According to PBE, hexagonal Ga2 Hf3 Ni1 Sc3 [P-62m] has an E_form of -0.38 eV per atom.
According to r²SCAN+rVV10, rhombohedral cesium lead trichloride (CsPbCl3) [R-3] has an E_form of -1.78 eV per atom.